rMS-RPBEl predicts that a neutral Ta vacancy defect (Vac_Ta) (site 3 of 3) in Hf3Ta3NbC7 (hafnium tantalum niobium carbide) (P1) (28-atom cell) has a density of states within about 0.4 eV of the Fermi level of 0.223 states/eV per atom.
vdW-DF2 predicts that substitutional Sr on the La site (Sr_La) (10-fold site) in La3Ir2 intermetallic (R-3) (11.1% Sr) has a density of states within about 0.4 eV of the Fermi level of 0.710 states/eV per atom.
SOGGA11 predicts that HfNb2WN4 (hafnium niobium tungsten nitride) (P-6m2) has a density of states within about 0.4 eV of the Fermi level of 0.354 states/eV per atom.
HSE06 gives substitutional Lu on the Sn site (Lu_Sn) in D019 Ni3Sn (1 in 6) a density of states within about 0.4 eV of the Fermi level of 0.399 states/eV per atom.
optB86b-vdW predicts that a neutral Zr vacancy (site 2 of 3) in Zr3TiAs4 (P3m1) (32-atom cell) has a density of states within about 0.4 eV of the Fermi level of 0.463 states/eV per atom.
HSE03 predicts that a neutral Zr vacancy defect (Vac_Zr) in HfZrAg intermetallic (P4/nmm) (24-atom cell) has a density of states within about 0.4 eV of the Fermi level of 0.826 states/eV per atom.
HSE06 predicts that Ga substituting for Al in Ag2CuAl (P4mm) (1 in 8) has a density of states within about 0.4 eV of the Fermi level of 0.218 states/eV per atom.
HSEsol gives Ca3Cu intermetallic (P4/mmm) a density of states within about 0.4 eV of the Fermi level of 0.752 states/eV per atom.
HSE06 predicts that Li substituting for Mg (site 1 of 2) in Ba5SrMg4 (P4/mmm) (1 in 16) has a density of states within about 0.4 eV of the Fermi level of 0.892 states/eV per atom.
GAM gives RuI3 (ruthenium iodide) (P63/mcm) (remark: doubtful: the cell's symmetry or starting geometry may have kept it from a lower structure) a density of states within about 0.4 eV of the Fermi level of 0.973 states/eV per atom.
r2SCAN gives Ta2Mo3 intermetallic (I4/mmm) a density of states within about 0.4 eV of the Fermi level of 0.543 states/eV per atom.
optPBE-vdW gives substitutional Hg on the Ag site (Hg_Ag) in AgCu2AuSn2 intermetallic (C2/c) (1 in 6) a density of states within about 0.4 eV of the Fermi level of 0.332 states/eV per atom.
r²SCAN+D3(BJ)-ATM gives substitutional Br on the Se site (Br_Se) in CuIn2S2Se2 (C2) (1 in 10) a density of states within about 0.4 eV of the Fermi level of 0.591 states/eV per atom.
PBEsol predicts that a neutral Nb vacancy defect (Vac_Nb) (site 5 of 5) in Nb14WFe intermetallic (P4/mmm) (32-atom cell) has a density of states within about 0.4 eV of the Fermi level of 1.094 states/eV per atom, a spin polarisation near the Fermi level of -0.87 %, a net spin moment of the cell of 0.424 μB and a largest spin moment on one atom of 0.662 μB.
mBEEF gives neutral antisite Ru on the W sublattice (Ru_W) in TiNbWRu intermetallic (Pmmm) (32-atom cell) a density of states within about 0.4 eV of the Fermi level of 0.544 states/eV per atom.
LDA gives Sn2SiGe2 (P1) (remark: doubtful: the average over energy may be far from the value at the Fermi level itself, and can even change the other way) a density of states within about 0.4 eV of the Fermi level of 0.069 states/eV per atom.
MS0 gives PtPd4Se8 (platinum palladium selenide) (R-3m) a density of states within about 0.4 eV of the Fermi level of 0.366 states/eV per atom.
r2SCAN predicts that substitutional Ru on the Rh site (Ru_Rh) (site 2 of 3) in La2Rh4NiAs3 (lanthanum rhodium nickel arsenide) (C222) (1 in 12) has a density of states within about 0.4 eV of the Fermi level of 0.622 states/eV per atom, a spin polarisation near the Fermi level of -18.38 %, a net spin moment of the cell of 2.583 μB and a largest spin moment on one atom of 0.695 μB.
LDA+SOC predicts that Co3PtNi2 (I41/amd) has a density of states within about 0.4 eV of the Fermi level of 1.299 states/eV per atom, a largest spin moment on one atom of 1.640 μB and a largest orbital moment on one atom, in size of 0.073 μB.
HSE06 gives Y3ZrIr8 intermetallic (Cm) a density of states within about 0.4 eV of the Fermi level of 0.503 states/eV per atom.
HSE06 gives a neutral N interstitial in Ni3InSn5 (P6/mmm) (27-atom cell) a density of states within about 0.4 eV of the Fermi level of 0.393 states/eV per atom.
LAK predicts that 1T-TiSe2 has a density of states within about 0.4 eV of the Fermi level of 0.247 states/eV per atom.
mBEEF predicts that the neutral N interstitial (N_i) in PdCuIn4 intermetallic (I422) (24-atom cell) (remark: doubtful) has a density of states within about 0.4 eV of the Fermi level of 0.326 states/eV per atom.
r2SCAN gives substitutional Cd on the Ga site (Cd_Ga) in Ca2AuGa intermetallic (Fm-3m) (1 in 8) a density of states within about 0.4 eV of the Fermi level of 0.538 states/eV per atom.
PBEsol predicts that PtPd3Te8 (platinum palladium telluride) (C2/m) has a density of states within about 0.4 eV of the Fermi level of 0.445 states/eV per atom.
HSE06+D3(BJ) gives Pb substituting for Ta in 2H-TaSe2 (P63/mmc) (25% Pb) a density of states within about 0.4 eV of the Fermi level of 0.568 states/eV per atom.
PBEsol predicts that a neutral In vacancy (3-fold site) in In2S (R-3m) (24-atom cell) has a density of states within about 0.4 eV of the Fermi level of 0.331 states/eV per atom.
BEEF-vdW predicts that a neutral Ir vacancy defect (Vac_Ir) in HfIrGe (hafnium iridium germanide) (P63mc) (36-atom cell) has a density of states within about 0.4 eV of the Fermi level of 0.558 states/eV per atom.
WC gives substitutional F on the C site (F_C) (next to 2 Hf and 4 Ta) in HfTa4C5 (hafnium tantalum carbide) (I4/m) (1 in 15) a density of states within about 0.4 eV of the Fermi level of 0.328 states/eV per atom.
r²SCAN+SOC predicts that Ta3RhCo8 intermetallic (P2/m) has a density of states within about 0.4 eV of the Fermi level of 0.801 states/eV per atom.
r²SCAN+rVV10+SOC gives Ba2YS3 (C2/m) a density of states within about 0.4 eV of the Fermi level of 0.313 states/eV per atom.
LDA gives TiCu2Al (Fm-3m) a density of states within about 0.4 eV of the Fermi level of 0.479 states/eV per atom.